Within r2SCAN+rVV10, a top Al atom (originally bonded to 6 F) carrying 2 NH3 on α-AlF3(01-12) at the hexacoordinated surface site (lateral cell area of 1.92 nm²) (remark: a state may be metastable) is found to have a Bader charge of the Al atom of 2.60 e, a total Bader charge of the ligands of 0.10 e, an outward displacement of the Al atom of 1.40 Å, a length of the Al atom's shortest bond to the surface of 1.78 Å and a number of the Al atom's remaining bonds to the surface of 3. Within r2SCAN+rVV10, a top Al atom (originally bonded to 3 F and 3 O) carrying 3 OH (the surface has 3 F fewer) on F-terminated α-Al2O3(0001) (10.2 F/nm²) (on a reconstructed surface, cell area 1.37 nm²) (remark: a state may be metastable; the surface has many rebuilt forms, and lower ones may exist) is found to have a Bader charge of the Al atom of 2.60 e, a total Bader charge of the ligands of -2.56 e, an outward displacement of the Al atom of 0.08 Å, a length of the Al atom's shortest bond to the surface of 1.92 Å and a number of the Al atom's remaining bonds to the surface of 3.